LDA predicts that B₅P₂As₂Sb (R3m) has a reciprocal of the direction-averaged inverse hole effective mass of 0.306 m_0.
rev-vdW-DF2 gives Mo₂Si₃C₅ (R3m) a mean density of states in a window of roughly ±0.2 eV centred on EF of 0.375 states/eV per atom.
PET-MAD-S 1.6 (machine-learned potential) predicts that InB₃As₂Sb₂ (P4̄m2) has a bulk modulus B of 90 GPa.
r²SCAN gives TiRuCu₄ (F4̄3m) a resistivity ρ at 300 K of 80.0 μΩ-cm.
PBEsol gives Li₂BeSnTe₄ (I4̄) a c13 of 25.99 GPa, a c33 of 41.75 GPa, a c44 of 18.91 GPa, a νH of 0.312, a longitudinal sound velocity vl (polycrystalline) of 3.153 km/s and a shear sound speed (polycrystalline) of 1.648 km/s.
PBEsol predicts that Mo₃WSe₁₂ (R3̄) has an atomic volume of 21.3 Å3/atom.
GFN1-xTB (tight binding) predicts that W₂MoS₅Te (Cm) has an atomic volume of 17.7 Å3/atom.
PBEsol+SOC gives TaTiN (P31m) a mean density of states in a window of roughly ±0.2 eV centred on EF of 0.427 states/eV per atom.
r²SCAN predicts that NaBaAgGeSe₄ (I4̄) (on the lattice of NaBaAgSnSe4) has an average nearest-neighbor distance of 2.628 Å and a Ge-site bond length averaged over the 4 nearest neighbours of 2.381 Å.
PBEsol gives Mg₂HgZnTe₄ (R3m) an electron effective mass of 0.07 m_0.
r²SCAN predicts that Pd5InGe (P4/mmm) has a volumetric mass density of 10.60 g/cm³, an average nearest-neighbor distance of 2.595 Å, an a of 4.021 Å, a c-axis lattice parameter of 6.974 Å and an In-site bond length averaged over the 12 nearest neighbours of 2.842 Å.
PET-MAD-S 1.6 (machine-learned potential) predicts that Al₂B₃N₅ (I4̄m2) (-2% biaxial strain in the (100) plane) has an energy difference ΔE with respect to the unstrained lattice of 14.82 meV/atom and an average in-plane stress (σxx + σyy)/2 (tensile > 0) of -16.24 GPa.